formula & system & theory & remark & result \\
\hline
CH3 adsorbed on Al-terminated γ-TiAl(110) precovered with 4.4 N(CH3)2 per nm² & 1.37 nm² cell & rev-vdW-DF2 & this method missed its lab check on clean surfaces & adsorption energy (negative values indicate binding) -1.71 eV; adsorption energy penalty vs. the clean surface (positive = weaker binding) 0.16 eV \\
HCl adsorbed on Si-terminated NiSi2(111) precovered with 8.7 Cl per nm² & 1.15 nm² cell & rev-vdW-DF2 & this method missed its lab check on clean surfaces; the surface itself rearranges & adsorption energy (negative values indicate binding) -0.17 eV; adsorption energy penalty vs. the clean surface (positive = weaker binding) 0.03 eV \\
(CH3)3CNH2 adsorbed on Ru(0001) precovered with 9.8 O per nm² & 1.02 nm² cell & rev-vdW-DF2 & this method missed its lab check on clean surfaces & adsorption energy (negative values indicate binding) -1.68 eV; adsorption energy penalty vs. the clean surface (positive = weaker binding) -0.25 eV \\
MoCl$_{4}$ adsorbate on tetragonal MoSi$_{2}$(112) (Si termination) precovered with CH$_{3}$ at 6.5 nm⁻² & cell cross-section 1.24 nm^2 & RPBE//rev-vdW-DF2 & the same calculation in rev-vdW-DF2 missed its lab check on clean surfaces; the surface itself rearranges; the layer rearranges into a higher form than its reference, and a lower one may exist; the layer has a lower arrangement that the search missed; may include a further rebuilding of the surface & adsorption energy (negative values indicate binding) 2.03 eV \\
CO on the Al/Co-terminated (110) surface of CoAl at an initial O coverage of 11.0 atoms nm⁻² & cell cross-section 0.91 nm^2 & rev-vdW-DF2 & this method missed its lab check on clean surfaces; the surface itself rearranges; the layer rearranges into a higher form than its reference, and a lower one may exist & adsorption energy (negative values indicate binding) -1.93 eV; adsorption energy penalty vs. the clean surface (positive = weaker binding) 0.36 eV \\
H$_{2}$ on the (211) surface of iridium precovered with 14.6 fluorine atoms per nm² & cell cross-section 1.09 nm^2 & rev-vdW-DF2 & this method missed its lab check on clean surfaces; the layer has a lower arrangement that the search missed & adsorption energy (negative values indicate binding) -0.06 eV \\
AlH$_{2}$(N(CH$_{3}$)$_{2}$)/RuAl(110) (Al/Ru termination) & - & r2SCAN+rVV10//rev-vdW-DF2 & the same calculation in rev-vdW-DF2 missed its lab check; the slab's lower magnetic state isn't used & adsorption energy (negative values indicate binding) -4.32 eV; ΔE$_{form}$ (ref. Al(s), CH$_{4}$(g), NH$_{3}$(g), H$_{2}$(g)) -1.57 eV \\
Al(C$_{2}$H$_{5}$)$_{3}$ adsorbed on the CH$_{2}$CHCH$_{2}$-precovered (3.0 nm⁻²), Al/Rh-terminated RhAl(110) surface & cell cross-section 1.01 nm^2 & RPBE//rev-vdW-DF2 & the same calculation in rev-vdW-DF2 missed its lab check on clean surfaces; it may split as it lands & adsorption energy (negative values indicate binding) 0.92 eV; adsorption energy penalty vs. the clean surface (positive = weaker binding) 1.08 eV \\